Simulation summary

| crystal | space group | functional | mass of Th per volume by the RPA [g/cm³] |
|---|---|---|---|
| ThC | C2/m | derived from the RPA on the volume (on r2SCAN's orbitals) | 10.21 |
| hexagonal Th$_2$NiP$_2$ | P6$_3$/mmc, #194 | derived from the RPA on the volume (on r2SCAN's orbitals) | 7.47 |
| Th2C2Sb | C2/c | derived from the RPA on the volume (on r2SCAN's orbitals) | 7.06 |